First-principles data

compound	case	functional	remark	result
V adatom on a free-standing graphene monolayer with one missing C atom	at its adsorption site	r2SCAN+rVV10	-	QB(V) 1.36 e; V magnetic moment (Hirshfeld) 1.08 μ_B; net spin magnetization 1 μ_B; nearest-neighbour V–C distance 1.86 Å
non-crystalline InGaZnO4 formed by cooling at 270 kelvin per picosecond	O atom (bonded to 1 Ga and 2 Zn; 3.80 Å from the defect) at an O vacancy holding two H (charge +2; as one H on metal and a hydroxyl; the missing O was bonded to 1 In, 1 Ga and 2 Zn; nearest metals Ga at 1.8 Å, Zn at 2.1 Å, In at 2.3 Å, Zn at 2.5 Å and Zn at 3.3 Å)	r2SCAN meta-GGA	not checked against measurements; a learned potential made the glass; without the cell's charged background, about 0.2 eV higher per unit of positive charge; with the core hole its sign may differ	initial-state O 1s core-level binding energy shift relative to the O average in the defect-free film 0.21 eV; O 1s BE shift (initial state only, same atom, defective minus pristine) -0.08 eV
TiN(111), with a full layer of O in the places of the next N, and H on one O in three	MoO2Br2 adsorbed, 0.93 nm² cell	transition-state theory on optB88-vdW//r2SCAN+rVV10	not checked against measurements; crowded by its periodic images; the adsorbed molecule is an ion	Arrhenius activation energy for molecular desorption (250 °C) 1.14 eV; 150 °C rate constant for desorption as the intact molecule, as log10(k/s⁻¹) 4.0; 250 °C rate constant for desorption as the intact molecule, as log10(k/s⁻¹) 6.6; 350 °C rate constant for desorption as the intact molecule, as log10(k/s⁻¹) 8.3; 450 °C rate constant for desorption as the intact molecule, as log10(k/s⁻¹) 9.6
gaseous VI4	name: vanadium tetraiodide	ωB97M-V//ωB97X-D3(BJ)	not checked against measurements; unsure, as CCSD(T) disagrees; the double hybrid and the other functionals disagree	IE_v 8.58 eV; adiabatic ionization energy 8.56 eV
amorphous SiO2 with 4.1 OH per 100 Å² of surface	reaction O-H* + MoO2Cl2 → O-MoO2Cl* + HCl at a full inhibitor layer of aniline (bound by aniline + OH* → C6H6N* + H2O; 3.4 per nm²), 1.45 nm² of surface per supercell	r2SCAN+rVV10	not checked against measurements; one patch of a glass that a learned potential made; the slab has a lower form	ETS relative to the separated reactants 1.05 eV; activation barrier from the adsorbed state 1.64 eV; energy change of reaction from isolated reactants to adsorbed products -0.12 eV; ΔE, separated reactants → separated products 0.23 eV
In-Ga-O in the amorphous phase (In:Ga at. ratio 3:1)	O atom (of a hydroxyl; neighbours Ga at 1.93 Å (which has 4 O), In at 2.23 Å (6 O); H at 0.980 Å; 0.98 Å from the defect) at interstitial H (charge +1; as a hydroxyl; nearest metals Ga at 2.5 Å, In at 2.7 Å, Ga at 2.9 Å, Ga at 3.2 Å and In at 3.2 Å)	r2SCAN meta-GGA	not checked against measurements; a learned potential made the glass; without the cell's charged background, about 0.2 eV higher per unit of positive charge; with the core hole its sign may differ	initial-state O 1s core-level binding energy shift relative to the O average in the defect-free film 1.31 eV; O 1s BE shift (initial state only, same atom, defective minus pristine) 1.72 eV
interstitial H in amorphous In-Ga-Zn oxide (In:Ga:Zn = 4:2:3)	-	r2SCAN meta-GGA	a learned potential made the glass; not checked against measurements; the RPA puts such levels lower in energy	site-to-site standard deviation of the charge transition level ε(+1/-1) with the -1 state restricted to the hydride 0.21 eV
electron-impact ion-pair formation from gas-phase W(NH3) giving NH3⁺ + W⁻	-	r2SCAN-D4//ωB97X-D3(BJ)	not checked against measurements	thermodynamic threshold (T = 0 K) 9.86 eV
an isolated pair of neutral Rb and Sn atoms	lowest electronic state found, relative to the separate atoms	scalar-relativistic r2SCAN	not checked against measurements	pair potential V(r) at r = 0.3 Å 10911.6 eV; pair potential V(r) at r = 0.35 Å 7462.3 eV; pair potential V(r) at r = 0.4 Å 5222.4 eV; pair potential V(r) at r = 0.45 Å 3689.6 eV; pair potential V(r) at r = 0.5 Å 2693.6 eV; pair potential V(r) at r = 0.6 Å 1550.1 eV
gaseous Os(PF3)4	-	ωB97M-V//PBE0-D3(BJ)	-	spin multiplicity of the lowest-energy spin state 1
monoclinic gallium oxide	C(i), net spin moment: 0 μB for charge 0, 1 μB for charge -1, metastable defect configuration for charge 0	HISS	a lower electronic state was found; from an extrapolated curve; such values missed their lab check	reorganisation energy λ for q = -1, starting at the q = 0 equilibrium geometry 5.21 eV
Si–Si bond breaking by F⁻ attack on Si(SiH3)2(OH)-SiH3 in water (cluster model for Si)	6 additional explicit water molecules, 1 M etchant, associative mechanism	LC-ωPBE-D3(BJ)/SMD//B3LYP-D4	this method missed its lab check; in ωB97M-V/SMD it lies below a neighboring minimum, so is no barrier from that side	relative Gibbs energy of the third transition state (hydrogen transfer, 25 °C, separated reactants = 0) 69.8 kJ mol⁻¹
Si(111) with one H on each top Si atom	etch step (*Si)GeCl3 + Cl2(g) → *SiCl + GeCl4(g) (Cl2 breaking the last Ge-Si back bond), periodic surface cell, 1.15 nm² in area	RPBE//r2SCAN+rVV10	not checked against measurements	adsorption energy of the reactant in the initial state, negative when bound 0.16 eV; E_rxn, isolated reactants to isolated products -2.79 eV
LaF3(0001)	reaction La(CH3COO)* + 2 F* → La vacancy + LaF2(CH3COO)(g) at a top La atom (originally bonded to 9 F), 1.33 nm² cell	rev-vdW-DF2//r2SCAN+rVV10	not checked against measurements	ΔE_des of the etch product 5.16 eV
the reaction AlH(CH3)2* → Al(CH3)2* + H* on Al-terminated RuAl(100)	-	optB88-vdW//rev-vdW-DF2	the same calculation in rev-vdW-DF2 missed its lab check	activation energy from the adsorbed reactant 1.05 eV; apparent activation energy relative to the gas-phase reactant -0.92 eV
cyclic adsorbate cyclo[CH(O)CHCHCHCH] on a Rh(211) slab	-	RPBE//rev-vdW-DF2	the same calculation in rev-vdW-DF2 missed its lab check	formation energy referenced to gas-phase H2O, CH4 and H2 6.55 eV
gaseous W(CO)5(CNMe)	name: pentacarbonyl(methyl isocyanide)tungsten	r2SCAN-D4//ωB97X-D3(BJ)	not checked against measurements	IE_v 7.81 eV; adiabatic ionization energy 7.81 eV
bare, unpassivated NiSi(010) (space group No. 62, Pnma setting, b shortest)	F atom (bonded to Mo; 4.3 Å above the adsorbate-free surface's top heavy atom; one of 2 alike) of intact adsorbed MoF6, areal coverage of 0.89 per square nanometer	RPBE ΔSCF on r2SCAN+rVV10 geometries	not checked against measurements; the thin slab distorts; the surface is metastable, as it has a lower form; partly dissociated, with a bond stretched by over 18%; at best metastable, as a reacted form is lower; a charge-transfer final state, so the main line may lie higher	F 1s binding energy shift relative to F bonded to Mo in gas-phase MoF6 (work function of the adsorbate-free surface added) -4.35 eV
Σ21 (541)[-111] symmetric tilt grain boundary in bcc Mo	-	DFT (PBEsol)	not checked against measurements	W_sep (work of separation) 4.72 J/m^2
hexagonal HfRuP	-	r2SCAN meta-GGA	not checked against measurements; the phonons aren't converged; the lattice has imaginary phonons at 295 K in one or more functionals	a-axis ρ₀λ figure of merit in the constant-mean-free-path approximation 33.0 ×10⁻¹⁶ Ω m²; ρ₀λ product along c (constant mean free path approximation) 7.84 ×10⁻¹⁶ Ω m²; direction-averaged ρ₀λ product (constant mean free path approximation) 15.9 ×10⁻¹⁶ Ω m²
wurtzite-type GaN with scandium substituted on 25% of the cation sites	(0001)-oriented film at 0% biaxial strain, single Ga36Sc12N48 special quasirandom structure	r2SCAN meta-GGA	not checked against measurements	static dielectric tensor component ε11 = ε22 at constant strain (3 ∥ c) 10.46; εzz (static, z ∥ c) at constant strain 12.57
gaseous Nb(OEt)4	name: tetraethoxoniobium	ωB97M-V without VV10//ωB97X-D3(BJ)	not checked against measurements	isotropic static electronic polarizability 24.2 Å³
otherwise H-covered GaN(0001)	reaction NH3(g) + CH3* → NH2* + CH4(g) (exchange with a surface group; the molecule's H atom bonds to the surface group's C atom, and the rest of the molecule stays on the surface) at a surface In atom next to Ga, H on three top atoms in four, a neighbouring Ga bears H, 1.05 nm² cell	r2SCAN+rVV10	-	difference in zero-point energy between the transition state and the adsorbed state -0.17 eV; ZPE(TS) − ZPE(separated reactants) -0.02 eV; ΔZPE_ads before reaction 0.14 eV; zero-point vibrational energy (ZPVE) correction to the reaction energy between separated reactants and separated products 0.05 eV
the gas-phase insertion SiH3N(CH3)2 + SiCl2 → CH3N(CH3)SiH2SiHCl2	-	ωB97X-D3(BJ)	-	R_Si–H (reacting bond in reactant 1) 1.49 Å; MBO(Si–H) for the reacting bond in the first reactant 0.95; q_Hirshfeld(Si) in the first reactant 0.34 e
wurtzite-structure GaN with 12.5% cation-site occupancy by hafnium and 4.17% charge-compensating metal-site vacancies	σ = 0, monodomain, single SQS configuration, Ga40Hf6N48	r2SCAN meta-GGA	not checked against measurements	piezoelectric modulus e33 1.37 C m⁻²; piezoelectric modulus e31 -0.32 C m⁻²; piezoelectric modulus e15 -0.23 C m⁻²; e31,f -0.79 C m⁻²
clean GaAs(001)-β2(2×4)	reaction H2(g) → H* + H* (dissociative adsorption) at the two atoms of one dimer (bare As and bare As), dimer of the uppermost layer, lateral cell area of 2.55 nm²	transition-state theory on HSE06-D3(BJ)//r2SCAN+rVV10	r2SCAN+rVV10 missed its lab check on barriers	log10 of the reaction rate per free site in s⁻¹ from the gas at 1 Torr and 400 °C -14.3; log10 of the reaction rate per free site in s⁻¹ from the gas at 1 Torr and 550 °C -10.8; log10 of the reaction rate per free site in s⁻¹ from the gas at 1 Torr and 700 °C -8.4
a-Si3N4 with an areal density of 4.3 per nm² for NH2 and 4.3 per nm² for NH	reaction N-H* + Ru(cymene)(chd) → N-Ru(cymene)(chd·H)* (Ru(cymene)(chd) = (1,3-cyclohexadiene)(p-cymene)ruthenium) at a full inhibitor layer of acetylacetone (enol) (bound by Hacac + NH2* → C5H7O2* + NH3; 3.4 per nm²), less one molecule per cell,, 1.16 nm² of surface per supercell	rev-vdW-DF2//r2SCAN+rVV10	not checked against measurements; a higher saddle may lie on the way; a spectator ligand has slipped on or left its metal; crowded by its periodic images; from a constrained structure, not a true saddle; its edge-sharing tetrahedra may be unusually reactive; one patch of a glass that a learned potential made; the slab has a lower form	activation barrier from the adsorbed state 4.87 eV
polar orthorhombic Hf0.5Zr0.5O2 (space group 29) with cation-site Eu at 6.25% and compensating O vacancies on 1.56% of the O sublattice	fully relaxed, one Hf15Zr15Eu2O63 special quasirandom structure (SQS), single-domain, x_1 along the long axis and x_3 along P, with P referenced to fluorite	DFT (PBEsol)	not checked against measurements	second-order elastic constant C11 356 GPa; second-order elastic constant C22 365 GPa; second-order elastic constant C33 359 GPa; second-order elastic constant C23 123 GPa; second-order elastic constant C13 114 GPa; second-order elastic constant C12 144 GPa
PbTiO3 (perovskite)	coherent (001) layer, biaxial misfit strain um = +2%, Amm2 phase, pseudo-cubic axes ordered a ≤ b	DFT-LDA	not checked against measurements	mean Ti polar displacement along the a axis 0.197 Å; average polar shift of Ti in the b direction 0.197 Å; average Ti polar off-centering along c 0.000 Å
amorphous 1:1:2 indium-gallium-zinc oxide	O atom (bonded to 1 In, 1 Ga and 1 Zn at 1.82 to 2.03 Å), pristine structure from quench run 2	r2SCAN with semicore states	such values missed their lab check; a learned potential made the glass	¹⁷O C_Q 4.69 MHz
rutile-type GeO2	P42/mnm phase, no external stress	HSE06 on r2SCAN+rVV10 geometries	not checked against measurements	calculated energy band gap 3.77 eV
reactant complex of the gas-phase reaction HfCp2Cl2 + Si(OH)(CH3)(OSiH3)2 → Hf(OSi(CH3)(OSiH3)2)CpCl2 + CpH	singlet; second reactant: a molecular model of a silanol beside a methyl; surface modeled: a low-k organosilicate	PBE0-D3(BJ)//ωB97X-D3(BJ)	not checked against measurements	H(298 K) − ΣH(free reactants, 298 K) -41.0 kJ mol⁻¹